| Compound | Space group | System | Functional | Result |
|---|---|---|---|---|
| alpha-NaH$_{2}$N | - | +1.5% axial strain in the [001] direction | GGA-PBEsol | maximum distance from N to its first-shell neighbors 1.035 Å |
| BN | Fmm2 | +2.4% uniaxial strain along [100] | rev-vdW-DF2 | maximum distance from N to its first-shell neighbors 1.470 Å; average lateral strain -0.452 % |
| ordered Hf$_{0.4}$Ti$_{0.6}$N | C2/m, No. 12 | ε$_{biax}$ = +2% in the (001) plane | r²SCAN | maximum distance from N to its first-shell neighbors 2.254 Å; relative change in the (001) interplanar spacing -1.221 % |
| Mo$_{2}$WN$_{3}$ | Cmc2$_{1}$, No. 36 | under 7.5 GPa pressure | r²SCAN | maximum distance from N to its first-shell neighbors 2.183 Å; relative change in volume ΔV/V$_{0}$ -1.905 % |
| ordered Sc$_{0.8}$In$_{0.2}$N | C2/m, No. 12 | ε$_{biax}$ = -0.8% in the (001) plane | GGA-PBE | maximum distance from N to its first-shell neighbors 2.353 Å; relative change in the (001) interplanar spacing 0.504 % |
| ordered Sc$_{0.5}$Al$_{0.25}$In$_{0.25}$N | Imma, No. 74 | - | GGA-PBEsol | maximum distance from N to its first-shell neighbors 2.319 Å |
| AlB$_{3}$N$_{3}$P | Cm, No. 8 | ε$_{biax}$ = +3% in the (001) plane | GGA-PBEsol | maximum distance from N to its first-shell neighbors 1.607 Å; relative change in the (001) interplanar spacing -1.244 % |
| orthorhombic MgSiN2 | Pna21 | +2.4% uniaxial strain along [010] | GGA-PBEsol | maximum distance from N to its first-shell neighbors 1.765 Å; average lateral strain -0.839 % |
| Ti$_{4}$Zr$_{3}$N$_{7}$ | C2/m, No. 12 | -0.8% axial strain in the [001] direction | GGA-PBEsol | maximum distance from N to its first-shell neighbors 2.273 Å; average lateral strain 0.178 % |
| CeBaNCl$_{3}$ | Ima2, No. 46 | ε$_{biax}$ = +2.4% in the (001) plane | GGA-PBE | maximum distance from N to its first-shell neighbors 2.100 Å; relative change in the (001) interplanar spacing 0.691 % |
| AlGa$_{2}$ScIn$_{2}$N$_{6}$ | Cm, No. 8 | -0.5% axial strain in the [001] direction | GGA-PBEsol | maximum distance from N to its first-shell neighbors 2.206 Å; average lateral strain 0.157 % |
| SiGe$_{2}$N$_{4}$ | P2$_{1}$/m, No. 11 | ε$_{biax}$ = +1.5% in the (001) plane | r²SCAN | maximum distance from N to its first-shell neighbors 1.863 Å; relative change in the (001) interplanar spacing -1.133 % |
| ordered Sn$_{1.5}$Ge$_{0.5}$SiN$_{4}$ | Pm, No. 6 | ε$_{biax}$ = +1.5% in the (010) plane | GGA-PBEsol | maximum distance from N to its first-shell neighbors 2.049 Å; relative change in the (010) interplanar spacing -0.615 % |
| Al$_{2}$GaN$_{3}$ | C222, No. 21 | ε$_{biax}$ = +2% in the (100) plane | r²SCAN | maximum distance from N to its first-shell neighbors 1.965 Å; relative change in the (100) interplanar spacing -2.247 % |
| CrWNb$_{2}$N$_{4}$ | Amm2, No. 38 | ε$_{biax}$ = +2% in the (001) plane | GGA-PBEsol | maximum distance from N to its first-shell neighbors 2.229 Å; relative change in the (001) interplanar spacing -1.098 % |
| AlGaYN$_{3}$ | Cm, No. 8 | -0.75% axial strain in the [001] direction | GGA-PBE | maximum distance from N to its first-shell neighbors 2.011 Å; average lateral strain 0.213 % |